CoCuSn2 (space group P-6m2), neutral Sn vacancy (next to 6 Co), 32-atom cell, from the pure elements; DFT (PBEsol); formation energy: 3.5 eV
tetragonal SmNi3Ge3 (space group I4/mmm), point defect V_Ge (q = 0) (4-fold site), supercell size: 28 atoms, reference: pure elements; DFT (PBEsol); formation energy: 2.2 eV
orthorhombic ordered ZrI0.5Br2.5 (space group Amm2), point defect I_Br (q = 0) (site 2 of 3), supercell size: 32 atoms, reference: pure elements; rVV10; formation energy: 0.5 eV
tetragonal CaRhSiN (space group P4/nmm), point defect V_Si (q = 0), supercell size: 32 atoms, reference: pure elements; r2SCAN meta-GGA; formation energy: 5.8 eV